With r2SCAN+rVV10, we obtain for triclinic Ag5CdCl12 [P-1] an electric field gradient (EFG) Vzz at cadmium nuclei of 10.3 ×10²¹ V/m² and a η of the EFG at Cd of 0.24.
With r2SCAN+rVV10, we obtain for trigonal KLaHgBr6 [P-31c] an electric field gradient (EFG) Vzz at potassium nuclei of 0.018 ×10²¹ V/m², a η of the EFG at K of 0.00, a modulus of the potassium nuclear quadrupole coupling e²Qq/h of 0.026 MHz, a highest nuclear quadrupole resonance frequency of potassium of 0.013 MHz, an electric field gradient (EFG) Vzz at lanthanum nuclei of 0.75 ×10²¹ V/m² and a η of the EFG at La of 0.00.
Calculations on tetragonal CaPdGa3 [I4mm] with r2SCAN yield an electric field gradient (EFG) Vzz at calcium nuclei of 1.92 ×10²¹ V/m², a η of the EFG at Ca of 0.00, a modulus of the calcium nuclear quadrupole coupling e²Qq/h of 1.89 MHz, a highest nuclear quadrupole resonance frequency of calcium of 0.406 MHz, an electric field gradient (EFG) Vzz at palladium nuclei of -2.66 ×10²¹ V/m² and a η of the EFG at Pd of 0.00.
Calculations on orthorhombic HfCuIn [Cmcm] with r2SCAN yield an electric field gradient (EFG) Vzz at hafnium nuclei of 4.92 ×10²¹ V/m², a η of the EFG at Hf of 0.70, a modulus of the hafnium nuclear quadrupole coupling e²Qq/h of 401 MHz, a highest nuclear quadrupole resonance frequency of hafnium of 81.5 MHz, an electric field gradient (EFG) Vzz at copper nuclei of -0.77 ×10²¹ V/m² and a η of the EFG at Cu of 0.88.
With r2SCAN+rVV10, we obtain for monoclinic KPbBiSe3 [P2_1/m] an electric field gradient (EFG) Vzz at bismuth nuclei of -1.85 ×10²¹ V/m², a η of the EFG at Bi of 0.98, a modulus of the bismuth nuclear quadrupole coupling e²Qq/h of 18.9 MHz and a highest nuclear quadrupole resonance frequency of bismuth of 2.89 MHz.
Calculations on monoclinic ScZr5N6 [C2/m] with r2SCAN yield an electric field gradient (EFG) Vzz at scandium nuclei of -0.30 ×10²¹ V/m², a η of the EFG at Sc of 0.29, a modulus of the scandium nuclear quadrupole coupling e²Qq/h of 1.61 MHz and a highest nuclear quadrupole resonance frequency of scandium of 0.341 MHz.
Calculations on C5H16NO5P [P-1] with r2SCAN+rVV10 yield an electric field gradient (EFG) Vzz at phosphorus nuclei of -4.04 ×10²¹ V/m², a η of the EFG at P of 0.68, an electric field gradient (EFG) Vzz at nitrogen nuclei of 0.144 ×10²¹ V/m², a η of the EFG at N of 0.87, a modulus of the nitrogen nuclear quadrupole coupling e²Qq/h of 0.071 MHz and a highest nuclear quadrupole resonance frequency of nitrogen of 0.069 MHz.
With r2SCAN, we obtain for CsMoHP2O9 [P21/c] an electric field gradient (EFG) Vzz at cesium nuclei of 4.61 ×10²¹ V/m², a η of the EFG at Cs of 0.75, a modulus of the cesium nuclear quadrupole coupling e²Qq/h of 0.382 MHz, a highest nuclear quadrupole resonance frequency of cesium of 0.077 MHz, an electric field gradient (EFG) Vzz at molybdenum nuclei of -8.29 ×10²¹ V/m² and a η of the EFG at Mo of 0.93.
Calculations on tetragonal Ba4YCuW2O12 [P4/mmm] with r2SCAN yield an electric field gradient (EFG) Vzz at copper nuclei of 1.56 ×10²¹ V/m², a η of the EFG at Cu of 0.00, a modulus of the copper nuclear quadrupole coupling e²Qq/h of 8.31 MHz and a highest nuclear quadrupole resonance frequency of copper of 4.16 MHz.
Calculations on tetragonal Ti2ReB2 [P4/mbm] with r2SCAN yield an electric field gradient (EFG) Vzz at titanium nuclei of -1.56 ×10²¹ V/m², a η of the EFG at Ti of 0.71, a modulus of the titanium nuclear quadrupole coupling e²Qq/h of 9.32 MHz, a highest nuclear quadrupole resonance frequency of titanium of 1.89 MHz, an electric field gradient (EFG) Vzz at rhenium nuclei of 18.5 ×10²¹ V/m² and a η of the EFG at Re of 0.00.
With r2SCAN, we obtain for orthorhombic CrCoNi [Imm2] an electric field gradient (EFG) Vzz at chromium nuclei of 0.74 ×10²¹ V/m², a η of the EFG at Cr of 0.20, a modulus of the chromium nuclear quadrupole coupling e²Qq/h of 2.68 MHz, a highest nuclear quadrupole resonance frequency of chromium of 1.35 MHz, an electric field gradient (EFG) Vzz at cobalt nuclei of -4.71 ×10²¹ V/m² and a η of the EFG at Co of 0.74.
Calculations on orthorhombic NpMoO4 [Cmmm] with r2SCAN+U yield an electric field gradient (EFG) Vzz at molybdenum nuclei of 7.42 ×10²¹ V/m², a η of the EFG at Mo of 0.93, a modulus of the molybdenum nuclear quadrupole coupling e²Qq/h of 3.95 MHz and a highest nuclear quadrupole resonance frequency of molybdenum of 1.06 MHz.
Calculations on Fr3HI2 [P-3m1] with r2SCAN+rVV10 yield an electric field gradient (EFG) Vzz at hydrogen nuclei of -0.029 ×10²¹ V/m², a η of the EFG at H of 0.00, a modulus of the hydrogen nuclear quadrupole coupling e²Qq/h of 0.0020 MHz, a highest nuclear quadrupole resonance frequency of hydrogen of 0.0015 MHz, an electric field gradient (EFG) Vzz at iodine nuclei of 3.54 ×10²¹ V/m² and a η of the EFG at I of 0.00.
With r2SCAN+U, we obtain for trigonal NaInUCl6 [P-31c] an electric field gradient (EFG) Vzz at sodium nuclei of 0.086 ×10²¹ V/m², a η of the EFG at Na of 0.00, a modulus of the sodium nuclear quadrupole coupling e²Qq/h of 0.215 MHz, a highest nuclear quadrupole resonance frequency of sodium of 0.108 MHz, an electric field gradient (EFG) Vzz at indium nuclei of -0.198 ×10²¹ V/m² and a η of the EFG at In of 0.00.
Calculations on BaMg4AgIn2 [R-3m] with r2SCAN yield an electric field gradient (EFG) Vzz at indium nuclei of 9.64 ×10²¹ V/m², a η of the EFG at In of 0.00, a modulus of the indium nuclear quadrupole coupling e²Qq/h of 180 MHz and a highest nuclear quadrupole resonance frequency of indium of 30.0 MHz.
With r2SCAN, we obtain for Y4AlSn3 [Pmm2] an electric field gradient (EFG) Vzz at aluminum nuclei of -1.59 ×10²¹ V/m², a η of the EFG at Al of 0.97, a modulus of the aluminum nuclear quadrupole coupling e²Qq/h of 5.63 MHz and a highest nuclear quadrupole resonance frequency of aluminum of 1.50 MHz.
Calculations on tetragonal GeVO4 [I-4] with r2SCAN+U yield an electric field gradient (EFG) Vzz at germanium nuclei of 0.063 ×10²¹ V/m², a η of the EFG at Ge of 0.00, a modulus of the germanium nuclear quadrupole coupling e²Qq/h of 0.298 MHz, a highest nuclear quadrupole resonance frequency of germanium of 0.050 MHz, an electric field gradient (EFG) Vzz at vanadium nuclei of 7.78 ×10²¹ V/m² and a η of the EFG at V of 0.00.
Calculations on monoclinic K4RuO5 [C2] with r2SCAN yield an electric field gradient (EFG) Vzz at ruthenium nuclei of -25.8 ×10²¹ V/m², a η of the EFG at Ru of 0.50, a modulus of the ruthenium nuclear quadrupole coupling e²Qq/h of 287 MHz and a highest nuclear quadrupole resonance frequency of ruthenium of 82.3 MHz.
With r2SCAN+rVV10, we obtain for C15H17NO3 [P21] an electric field gradient (EFG) Vzz at nitrogen nuclei of -11.1 ×10²¹ V/m², a η of the EFG at N of 0.78, a modulus of the nitrogen nuclear quadrupole coupling e²Qq/h of 5.49 MHz and a highest nuclear quadrupole resonance frequency of nitrogen of 5.18 MHz.
With r2SCAN+rVV10, we obtain for Cs2LiPbBr5 [Cmc21] an electric field gradient (EFG) Vzz at lithium nuclei of 0.108 ×10²¹ V/m², a η of the EFG at Li of 0.41, a modulus of the lithium nuclear quadrupole coupling e²Qq/h of 0.105 MHz, a highest nuclear quadrupole resonance frequency of lithium of 0.054 MHz, an electric field gradient (EFG) Vzz at lead nuclei of -13.1 ×10²¹ V/m² and a η of the EFG at Pb of 0.60.
With r2SCAN, we obtain for tetragonal Pd2RhSb [P4/mmm] an electric field gradient (EFG) Vzz at antimony nuclei of 7.12 ×10²¹ V/m², a η of the EFG at Sb of 0.00, a modulus of the antimony nuclear quadrupole coupling e²Qq/h of 93.5 MHz and a highest nuclear quadrupole resonance frequency of antimony of 28.1 MHz.
Calculations on tetragonal Rh4IrPt4 [I4/mmm] with r2SCAN yield an electric field gradient (EFG) Vzz at rhodium nuclei of -1.20 ×10²¹ V/m² and a η of the EFG at Rh of 0.36.
Calculations on rhombohedral La8CoIr3 [R-3m] with r2SCAN+rVV10 yield an electric field gradient (EFG) Vzz at cobalt nuclei of -1.73 ×10²¹ V/m², a η of the EFG at Co of 0.00, a modulus of the cobalt nuclear quadrupole coupling e²Qq/h of 17.6 MHz and a highest nuclear quadrupole resonance frequency of cobalt of 3.77 MHz.
Calculations on C5H5NO4S [P212121] with r2SCAN+rVV10 yield an electric field gradient (EFG) Vzz at nitrogen nuclei of 2.75 ×10²¹ V/m², a η of the EFG at N of 0.61, a modulus of the nitrogen nuclear quadrupole coupling e²Qq/h of 1.36 MHz, a highest nuclear quadrupole resonance frequency of nitrogen of 1.23 MHz, an electric field gradient (EFG) Vzz at sulfur nuclei of -1.82 ×10²¹ V/m² and a η of the EFG at S of 0.33.